DFT results

orthorhombic AuSn2Sb2 (gold tin antimonide) [Aea2, no. 41]; optB88-vdW (remark: doubtful); near-Fermi-level density of states (DOS, window half-width ≈ 0.2 eV) 0.494 states/eV per atom
ZrPtS2Se2, sheet; HSE03; computed direct band gap 1.419 eV